formula; case; theory; remark; avg. Ti 2p ΔBE (initial state, vs. electrode-interior avg.) [eV]; lowest Ti 2p binding energy shift in the initial-state approximation, relative to the average binding energy in the electrode interior [eV]; highest initial-state Ti 2p chemical shift referenced to the mean peak position inside the electrode [eV]
monoclinic HfO2(010) sandwiched between TiN(001) electrodes with an excess of 7.5 O atoms/nm²; model's 36 Ti atoms bonded to six N in the electrode in a stack; PBEsol on r2SCAN geometries; "atoms' shifts narrowly missed their lab check; one small model of the interface"; 0.09; -0.07; 0.27